Simulation summary

Task: estimate the r²SCAN+U result for V₂Cs₇F₁₁ (space group P-6, #174).
Answer: max. atomic moment 2.19 μB, Js 0.00 T and energy change from FM to the most stable non-FM ordering -161 meV per magnetic atom

Task: estimate the HSE06 result for LiF (space group Pm-3n, #223).
Answer: theoretical minimum vertical gap between the valence and conduction bands 8.79 eV and calculated density 1.76 g/cm3
Experimentally, LiF (Fm-3m) has a density of 2.64 g/cm³ (single crystal, 295.4 K). Experimentally, LiF (rock salt, Fm-3m) has a band gap of 13.7 eV (mostly low-temperature values).

Task: estimate the r²SCAN+rVV10 result for As₂O₃ (space group R3m, #160).
Answer: total magnetic moment per atom 0.00 Bohr magnetons per atom

Q: What does r2SCAN give for NiLiF₄ (space group P2₁/c, #14)?
A: The volume is 10.1 Å³/atom.

Q: What does r2SCAN give for Mo₄W₂Ti₃C₉ (space group R-3m, #166)?
A: The bulk modulus B is 339 GPa.

Q: What does r2SCAN give for Na2Mg(CO3)2 (space group R-3)?
A: The r2SCAN electronic dielectric constant is 2.41.

Task: estimate the r²SCAN+rVV10 result for AgLi₃Ge (space group P6₃/mmc, #194).
Answer: ΔHf -0.21 eV per atom

Task: estimate the r2SCAN result for Sc2P3 (space group Pmn21).
Answer: total magnetic moment per atom 0.00 Bohr magnetons per atom

Q: What does HSE06 give for NaAgF2 (space group P63/mmc)?
A: The theoretical minimum vertical gap between the valence and conduction bands is 3.84 eV.

Q: What does r2SCAN give for Ni₄CoTh (space group P-6m2, #187)?
A: The total magnetic moment per atom is 0.39 Bohr magnetons per atom.

Q: What does r2SCAN give for Co₂ReWB₂ (space group Pmc2₁, #26)?
A: The bulk modulus B is 365 GPa.

Task: estimate the r2SCAN result for NbRbF₆ (space group Fm-3m, #225).
Answer: theoretical minimum vertical gap between the valence and conduction bands 6.31 eV

Q: What does HSE06 give for TlKI₂ (space group R-3m, #166)?
A: The theoretical electronic band gap is 3.82 eV.

Q: What does PBE give for AlKSbCl₇ (space group R3, #146)?
A: The ΔHf is -1.43 eV per atom.

Task: estimate the r²SCAN+rVV10 result for YKCs₂Cl₆ (space group Fm-3m, #225).
Answer: volume 33.9 Å³/atom

Task: estimate the r²SCAN+rVV10 result for NbS₄ (space group P2/m, #10).
Answer: ΔHf -0.74 eV per atom